formula, symmetry, case, theory, remark, formation enthalpy [eV]
Sr2Fe2OSe2F2, I4/mmm, "neutral vacancy on the Sr sublattice, 36-atom cell, from the pure elements", r2SCAN+rVV10, doubtful: it includes the strain energy of another functional's geometry, 5.9
Mn2FeAl, F-43m, "neutral Al-on-Mn antisite (next to 4 Fe and 4 Mn), 32-atom cell, from the pure elements", PBEsol, doubtful, -0.5
ZrTa2Pt2Se10, P-3m1, "neutral vacancy on the Se sublattice (site 5 of 5), 45-atom cell, from the pure elements", PET-OMAD-S (machine-learned potential), doubtful: it includes the strain energy of another functional's geometry, 1.8
Ta2NbWS8, P3m1, "neutral vacancy on the S sublattice (site 8 of 8), 48-atom cell, from the pure elements", BEEF-vdW, doubtful: it includes the strain energy of another functional's geometry, 3.5
YPd9In2, P4/mmm, "neutral Pd-on-In antisite, 24-atom cell, from the pure elements", r²SCAN, -, 2.1
Ta4Al2CN, P-3m1, "neutral native N interstitial, 32-atom cell, from the pure elements", r²SCAN, -, -1.4
LaRhSn5, P4/mmm, "neutral Rh-on-La antisite defect, 28-atom cell, from the pure elements", PET-MAD-S 1.6 (machine-learned potential), -, 2.4
Hf3TaSe8, P-3m1, "neutral Ta-on-Hf antisite defect (site 1 of 2), 36-atom cell, from the pure elements", r2SCAN+rVV10, doubtful: it includes the strain energy of another functional's geometry, 2.2
Ag3VSe4, P-43m, "neutral Se-on-Ag antisite defect, 32-atom cell, from the pure elements", MACE-MPA-0 (machine-learned potential), -, 0.9
SrZn4Ge3, P4/mmm, "neutral vacancy on the Ge sublattice (5-fold site), 32-atom cell, from the pure elements", PBEsol, -, 1.0
Ta7NbC8, P2/m, "neutral C vacancy (site 3 of 4), 32-atom cell, from the pure elements", r²SCAN, -, 0.8
LaInF6, Fm-3m, "neutral La-on-In antisite, 32-atom cell, from the pure elements", PBEsol, -, -4.9
FeIr2, P21/m, "neutral vacancy on the Fe sublattice, 24-atom cell, Ir-rich", SevenNet-0 (machine-learned potential), -, 1.7
CdInGaSe2Te2, C2, "neutral Ga-on-In antisite defect, 35-atom cell, from the pure elements", PET-MAD-S 1.6 (machine-learned potential), -, 0.1
CsRbNa2S2, P4mm, "neutral Na vacancy, 48-atom cell, from the pure elements", HSE06, doubtful: it includes the strain energy of another functional's geometry, 3.2
Ga2Al5P4As3, R3m, "neutral Al-on-As antisite defect (site 1 of 3), 42-atom cell, from the pure elements", r²SCAN, -, 3.8